First-principles data

## nitrogen substituting for oxygen in amorphous gallium zinc oxide with Ga:Zn = 1:1, n-type limit (EF at the CBM), references ½N2 and ½O2
HSE06 (relaxed in HSE06) results
remark: a learned potential made the glass; not checked against measurements, and a related check on crystals missed
σ(E_f) over sites, q = +1: 0.41 eV
σ(E_f) over sites, q = 0: 0.18 eV
σ(E_f) over sites, q = -1: 0.29 eV

## oxygen vacancy in amorphous SnO2, EF − E_CBM = 0, Δμ = 0 with respect to ½O2
HSE06 (relaxed in HSE06) results
remark: a learned potential made the glass; not checked against measurements
σ(E_f) over sites, q = +2: 0.56 eV

## O at an interstitial site in amorphous In-Zn oxide (In:Zn = 1:1 at. ratio), EF − E_CBM = 0, Δμ = 0 with respect to ½O2
HSE06 (relaxed in HSE06) results
remark: a learned potential made the glass; not checked against measurements, and a related check on crystals missed
σ(E_f) over sites, q = 0: 0.14 eV

## oxygen vacancy in amorphous In–Ti–O (In:Ti = 5:1), EF − E_CBM = 0, Δμ = 0 with respect to ½O2
r²SCAN results
remark: a learned potential made the glass; not checked against measurements; single trapped electrons weren't searched, and may be lower in hybrids; some of its traps are shallow in r2SCAN, and may ionise in a larger cell
σ(E_f) over sites, q = 0: 0.61 eV

## H at an interstitial site in amorphous Al-Sn-Zn oxide (Al:Sn:Zn = 1:2:4 at. ratio), EF − E_CBM = 0, Δμ = 0 with respect to ½H2
r²SCAN results
remark: a learned potential made the glass; not checked against measurements
σ(E_f) over sites, q = +1: 0.30 eV
standard deviation of E_form across sites for q = -1 (only the hydride included at q = -1): 0.38 eV

## H_O (one H on an O site) in amorphous In-Ga-Mg oxide with In:Ga:Mg = 1:1:1, n-type limit (EF at the CBM), references ½O2 and ½H2
DD-PBE0 results
remark: a learned potential made the glass; not checked against measurements
σ(E_f) over sites, q = +1: 0.44 eV